{"compound": "amorphous Al2O3 with 7.2 OH per nm²", "system": "intact adsorbed BMe3, coverage 0.90 per nm²", "method": "r²SCAN on r²SCAN+rVV10 geometries", "remark": "one small patch, and a learned potential made the glass; the surface is metastable, as it has a lower form", "ΔE_vac relative to the adsorbate-free surface [eV]": 0.59}
{"compound": "α-cristobalite SiO2(101) surface with 4.9 single silanol groups per nm²", "system": "reacted InMe2(OiPr) (turned into C5H14InO (with H from the slab, on O)), adsorbed at an areal density of 0.61/nm²", "method": "r²SCAN on r²SCAN+rVV10 geometries", "remark": "other products may be lower", "ΔE_vac relative to the adsorbate-free surface [eV]": -0.76}
{"compound": "amorphous InGaZnO4 with 6.9 OH per nm²", "system": "intact adsorbed HCOOH, coverage 0.86 per nm²", "method": "r²SCAN on r²SCAN+rVV10 geometries", "remark": "one small patch, and a learned potential made the glass; the surface is metastable, as it has a lower form", "ΔE_vac relative to the adsorbate-free surface [eV]": -0.35}
{"compound": "amorphous Si3N4 with 4.3 NH2 and 4.3 NH per nm²", "system": "reacted XeF2 (split into Xe (with no bond to the surface) and 2 × F (on Si)), coverage 0.86 per nm²", "method": "r²SCAN on r²SCAN+rVV10 geometries", "remark": "one small patch, and a learned potential made the glass; the surface is metastable, as it has a lower form; other products may be lower", "ΔE_vac relative to the adsorbate-free surface [eV]": 0.44}
{"compound": "clean (100) surface of silicon with p(2×2) ordering of buckled dimers", "system": "reacted Pt(MeCp)Me3 (split into C8H13Pt (on Si) and CH3 (on Si)), adsorbed at an areal density of 0.85/nm²", "method": "r²SCAN on r²SCAN+rVV10 geometries", "remark": "other products may be lower", "ΔE_vac relative to the adsorbate-free surface [eV]": -0.95}
{"compound": "hydroxylated m-HfO2(-111) with terminal and bridging OH coverages of 2.3 and 2.3 nm⁻²", "system": "intact adsorbed CO2, adsorbed at an areal density of 0.76/nm²", "method": "r²SCAN on r²SCAN+rVV10 geometries", "remark": "at best metastable, as a reacted form is lower", "ΔE_vac relative to the adsorbate-free surface [eV]": 0.27}
{"compound": "bare AlN (10-10) substrate", "system": "reacted SiMe2(NMe2)2 (split into C4H12NSi (on Al and N) and C2H6N (on Al)), adsorbed at an areal density of 1.08/nm²", "method": "r²SCAN on r²SCAN+rVV10 geometries", "remark": "other products may be lower", "ΔE_vac relative to the adsorbate-free surface [eV]": -0.80}
{"compound": "OH-terminated m-ZrO2(-111) (4.5 bridging OH nm⁻²)", "system": "adsorbed product of the step O-H* + SiMe3(NMe2) → O-SiMe3* + HNMe2, adsorbed at an areal density of 0.75/nm²", "method": "r²SCAN on r²SCAN+rVV10 geometries", "remark": "the product may have lower forms", "ΔE_vac relative to the adsorbate-free surface [eV]": -0.15}